Simulation summary

According to r2SCAN, with independent particles, rhombohedral Zn8MgCa5O2N8 in No. 166 (gap: own, wavelength: 193, period: 100, width: 30, height: 150) has a n_film(193 nm) of 2.12 and a 193 nm k value of the film of 1.08.

At the r2SCAN, with independent particles level, pyrochlore Rh2Y2O7 (gap: HSE06, wavelength: 193, period: 100, width: 30, height: 150) shows a n_film(193 nm) of 1.66 and a 193 nm k value of the film of 1.18.

According to r2SCAN, with independent particles, trigonal Al2CaC2 in No. 164 (gap: own, wavelength: 193, period: 100, width: 30, height: 150) has a n_film(193 nm) of 2.86 and a 193 nm k value of the film of 1.89.

According to r2SCAN+U with the gap of VASP's G₀W₀@r2SCAN, with independent particles, ilmenite nickel titanium oxide (gap: G0W0, wavelength: 193, period: 100, width: 30, height: 150) has a n_film(193 nm) of 2.46 and a 193 nm k value of the film of 0.93.

At the r2SCAN, with independent particles level, C11b tungsten silicide (gap: HSE06, wavelength: 193, period: 100, width: 30, height: 150) shows a n_film(193 nm) of 2.77 and a 193 nm k value of the film of 3.60.

At the r2SCAN with the gap of HSE06, with independent particles level, monoclinic InBiSe2 in No. 5 (gap: HSE06, wavelength: 193, period: 100, width: 30, height: 150) shows a n_film(193 nm) of 1.64 and a 193 nm k value of the film of 1.80.

At the r2SCAN with the gap of HSE06, with independent particles level, tetragonal GaNaSe2 in No. 122 (gap: HSE06, wavelength: 193, period: 100, width: 30, height: 150) shows a n_film(193 nm) of 2.29 and a 193 nm k value of the film of 1.52.

At the r2SCAN, with independent particles level, rhombohedral Fe3Ni6S8 in No. 166 (gap: HSE06, wavelength: 193, period: 100, width: 30, height: 150) shows a n_film(193 nm) of 1.94 and a 193 nm k value of the film of 1.37.

According to r2SCAN with the gap of VASP's r2SCAN, with independent particles, Zn7InCrSn3ON11 in Pmn21 (gap: own, wavelength: 193, period: 100, width: 30, height: 150) has a n_film(193 nm) of 2.01 and a 193 nm k value of the film of 1.26.

According to r2SCAN, with independent particles, tetragonal Au2MgO4 in No. 80 (gap: own, wavelength: 193, period: 100, width: 30, height: 150) has a n_film(193 nm) of 1.77 and a 193 nm k value of the film of 1.51.

At the r2SCAN with the gap of G₀W₀@r2SCAN, with independent particles level, monoclinic NbTi2GaScSbO12 in No. 8 (gap: G0W0, wavelength: 193, period: 100, width: 30, height: 150) shows a n_film(193 nm) of 2.40 and a 193 nm k value of the film of 1.29.

At the r2SCAN+rVV10 with the gap of HSE06, with independent particles level, orthorhombic BiSrO2I in No. 62 (gap: HSE06, wavelength: 193, period: 100, width: 30, height: 150) shows a n_film(193 nm) of 2.34 and a 193 nm k value of the film of 1.34.